First-principles data

Within r2SCAN+rVV10, the reaction Et2S → C4H9S* + H* (by C-H scission; Et2S = diethyl sulfide) on clean (110) facet of Mo (1.12 nm² cell) is found to have a C-H distance at the transition state (a bond that the reaction breaks) of 1.44 Å, a lower bound on the transition state's imaginary frequency of 1047 cm-1 and a zero-point correction to the transition-state energy (relative to the separated reactants) of -0.18 eV.